First-principles data

AgBr, sheet, on the lattice of AgI by DFT-HSE06 -> conduction band minimum below the vacuum level 4.07 eV
ZrSnS4, sheet, +0.8% uniaxial strain in its plane, at right angles to a shortest lattice vector by DFT-PBEsol -> conduction band minimum below the vacuum level 6.31 eV
vanadium(III) oxide bromide, freestanding sheet, on the lattice of TiOBr by r2SCAN+rVV10 -> conduction band minimum below the vacuum level 5.49 eV
ZrSSe, freestanding sheet by HSEsol (remark: doubtful) -> conduction band minimum below the vacuum level 5.63 eV
In$_2$SeS, freestanding sheet by DFT-PBEsol (remark: doubtful) -> conduction band minimum below the vacuum level 4.51 eV
Cd$_2$PCl, freestanding sheet, +1.6% uniaxial strain in its plane, at right angles to a shortest lattice vector by MS2 (remark: doubtful) -> conduction band minimum below the vacuum level 4.39 eV
SnBiSbTe$_4$, freestanding sheet, +2% biaxial strain in its plane by DFT-PBE -> conduction band minimum below the vacuum level 4.53 eV
Ti$_2$PtS$_3$Se$_3$, freestanding sheet by DFT-PBE -> conduction band minimum below the vacuum level 5.23 eV
PbSe, sheet, +1.2% biaxial strain in its plane by LAK -> conduction band minimum below the vacuum level 2.76 eV
indium(II) sulfide, freestanding sheet, +0.75% biaxial strain in its plane by PBE0@PBE -> conduction band minimum below the vacuum level 3.91 eV
As4P3Br3, sheet, +2.4% uniaxial strain along a shortest lattice vector, other dimensions held by DFT-PBE (remark: doubtful) -> conduction band minimum below the vacuum level 4.68 eV
hafnium nitride bromide, freestanding sheet, +1% biaxial strain in its plane by DFT-PBE -> conduction band minimum below the vacuum level 4.06 eV
Bi$_2$Sb$_2$SeTe$_5$, freestanding sheet, +3% uniaxial strain along a shortest lattice vector by PBE+D3(BJ) -> conduction band minimum below the vacuum level 4.60 eV
stannic sulfide, freestanding sheet, -1.6% uniaxial strain along a shortest lattice vector by DFT-PBE -> conduction band minimum below the vacuum level 5.27 eV
HfZrP$_2$Br$_2$, freestanding sheet by HSE06@PBE (remark: doubtful) -> conduction band minimum below the vacuum level 4.15 eV
HfZrSeS$_3$O$_2$, freestanding sheet, -1% biaxial strain in its plane by DFT-PBE (remark: doubtful) -> conduction band minimum below the vacuum level 4.05 eV
WMoS$_4$, freestanding sheet, +2% uniaxial strain in its plane, at right angles to a shortest lattice vector, other dimensions held by DFT-PBEsol -> conduction band minimum below the vacuum level 4.19 eV
BiSb$_5$Se$_9$, freestanding sheet, +0.8% uniaxial strain in its plane, at right angles to a shortest lattice vector by WC -> conduction band minimum below the vacuum level 5.00 eV
tungsten(IV) selenide, freestanding sheet by HSE06@PBE -> conduction band minimum below the vacuum level 3.09 eV
In$_2$ClBr, freestanding sheet, +3% biaxial strain in its plane by HSE06@PBE (remark: doubtful) -> conduction band minimum below the vacuum level 2.45 eV
Bi$_4$S$_3$Te$_3$, freestanding sheet by DFT-PBEsol -> conduction band minimum below the vacuum level 5.08 eV
TiSnS$_4$, freestanding sheet, on the lattice of HfSnS4 by DFT-PBEsol -> conduction band minimum below the vacuum level 6.35 eV
rubidium fluoride, freestanding sheet by HSE06@PBE -> conduction band minimum below the vacuum level 0.70 eV
PbPtSe$_4$, freestanding sheet by DFT-r2SCAN -> conduction band minimum below the vacuum level 5.45 eV
dibismuth triselenide, freestanding sheet by DFT-PBE -> conduction band minimum below the vacuum level 5.12 eV
GeBi$_2$Se$_2$Te$_2$, freestanding sheet by DFT-r2SCAN -> conduction band minimum below the vacuum level 4.81 eV
MoTeSe, freestanding sheet by rev-vdW-DF2 -> conduction band minimum below the vacuum level 3.83 eV
SnGeSe$_4$, freestanding sheet, +1.2% biaxial strain in its plane by DFT-PBE -> conduction band minimum below the vacuum level 5.60 eV
InGaTe$_2$, freestanding sheet by DFT (LDA) (remark: doubtful) -> conduction band minimum below the vacuum level 4.14 eV
Sc$_2$As$_2$SeS$_3$Te$_2$, freestanding sheet by DFT-PBEsol (remark: doubtful) -> conduction band minimum below the vacuum level 4.93 eV
MoW$_3$S$_2$Se$_6$, freestanding sheet, +1.5% biaxial strain in its plane by HSE06@PBE (remark: doubtful) -> conduction band minimum below the vacuum level 3.46 eV
BiSbTe$_3$, freestanding sheet, +1.6% biaxial strain in its plane by DFT-PBEsol -> conduction band minimum below the vacuum level 4.64 eV